Computed values

Formula; Case; Method; Remark; log10(R_W(110)/R_Si3N4) for uptake at 150 °C; log10(R_W(110)/R_Si3N4) for uptake at 250 °C; log10(R_W(110)/R_Si3N4) for uptake at 350 °C
bare W(110) versus amorphous Si3N4 with 4.3 NH2 and 4.3 NH per nm²; "initial uptake of HfCl4 after the inhibitor (dimethylamino)dimethyl(octyl)silane (100 Pa; a layer with a one-molecule gap in each cell wherever it stays), at 10 Pa precursor"; transition-state theory on optB88-vdW//r²SCAN+rVV10 (no better than guessing on published processes); "r2SCAN+rVV10 missed its lab check on sticking probabilities; first steps on ideal surfaces, not a film's selectivity; one patch of a glass that a learned potential made; the slab has a lower form; this approach missed its lab check on selectivity; uptake on Si3N4 may be too high; uptake on W(110) may be too high"; 0.0; 0.0; 0.0